harmonic transition-state theory on rev-vdW-DF2 gives Al(C2H5)2(Cp)* ⟶ Al(C$_2$H$_5$)$_2$* + (Cp)* on Al/Ru-terminated RuAl (110) (remark: this method missed its lab check on barriers) a log10 k$_b$ (s⁻¹ per site, unit coverages) at 300 °C of 8.6 and a reactive sticking coefficient at 300 °C (log10) of 0.0.

harmonic transition-state theory on r²SCAN+rVV10//rev-vdW-DF2 predicts that the reaction Al(CH$_3$)$_3$* → Al(CH$_3$)$_2$* + CH$_3$* on Al/Ir-terminated IrAl(110) precovered with 9.8 F per nm² (periodic surface cell of 1.02 square nanometres) (remark: the same calculation in rev-vdW-DF2 missed its lab check on clean surfaces' barriers; the surface itself rearranges; an adsorbed state may be short-lived; the layer rearranges into a higher form than its reference, and a lower one may exist; the layer has a lower arrangement that the search missed; the search may have missed a lower arrangement of the layer; may include a further rebuilding of the surface; an earlier saddle may be higher) has a log10 k$_b$ (s⁻¹ per site, unit coverages) at 300 °C of 6.4.

harmonic transition-state theory on rev-vdW-DF2 gives CH$_3$CH$_2$I(a) → CH$_3$CHI(a) + H(a) on the Ir(111) surface with a preadsorbed iodine density of 4.8 atoms/nm² (periodic surface cell of 1.03 square nanometres) (remark: this method missed its lab check on clean surfaces' barriers; an adsorbed state may be short-lived) a log10 k$_b$ (s⁻¹ per site, unit coverages) at 300 °C of 5.6.

harmonic transition-state theory on r²SCAN+rVV10//rev-vdW-DF2 predicts that the decomposition of *HCOOH to *HCO and *OH on CO-modified Ru(0001) (CO coverage 5.9 nm⁻²) (periodic surface cell of 1.02 square nanometres) (remark: the same calculation in rev-vdW-DF2 missed its lab check on clean surfaces' barriers; an adsorbed state may be short-lived) has a log10 k$_b$ (s⁻¹ per site, unit coverages) at 300 °C of 4.3.

harmonic transition-state theory on RPBE//rev-vdW-DF2 predicts that the reaction SiH2I2* → SiHI2* + H* on Si-terminated tetragonal WSi2(112) precovered with 4.0 N(CH3)2 per nm² (1.24 nm² cell) (remark: the barrier may be too low, as DFT didn't follow the whole path) has a log10 k$_b$ (s⁻¹ per site, unit coverages) at 300 °C of 11.4 and a log10 of the unblocked reaction probability per gas-surface encounter at 300 °C (no blocking by the layer) of -15.9.

harmonic transition-state theory on RPBE//rev-vdW-DF2 predicts that SiCl$_3$OH(ads) → SiCl$_2$OH(ads) + Cl(ads) on Mo$_3$Si(110) (Si termination, O precoverage 11.8 nm⁻²) (periodic surface cell of 1.35 square nanometres) (remark: the surface itself rearranges; the layer rearranges into a lower form than its reference; the layer has a lower arrangement that the search missed) has a log10 k$_b$ (s⁻¹ per site, unit coverages) at 300 °C of 3.1.

harmonic transition-state theory on rev-vdW-DF2 predicts that SiH$_3$CH$_3$(ads) → SiH$_2$CH$_3$(ads) + H(ads) on TaSi$_2$(10-12) (Si termination, I precoverage 6.5 nm⁻²) (periodic surface cell of 1.53 square nanometres) (remark: this method missed its lab check on clean surfaces' barriers; an adsorbed state may be short-lived; the surface itself rearranges; the barrier may be far too high, as the path may not begin at the reactant's lowest pose; the layer rearranges into a higher form than its reference, and a lower one may exist; the search may have missed a lower arrangement of the layer; the barrier may be far too high, as the top wasn't joined to the reactant; getting through the layer probably has a higher barrier; no saddle, as the path falls straight to the products) has a log10 k$_b$ (s⁻¹ per site, unit coverages) at 300 °C of 7.4.

harmonic transition-state theory on RPBE//rev-vdW-DF2 gives the elementary step CH$_3$CH$_2$OH* → CH$_3$CH$_2$O* + H* on EtCp-covered Mo(110) (2.3 EtCp nm⁻²) (periodic surface cell of 1.75 square nanometres) a log10 k$_b$ (s⁻¹ per site, unit coverages) at 300 °C of -0.8.